Calculated properties

HSE06 gives LuBiO₄ [P4/nbm, tetragonal] a total magnetic moment per atom of 0.0 μB per atom.
r2SCAN gives Ta4FeCu [P4/mcc] a total magnetic moment per atom of 0.0 μB per atom.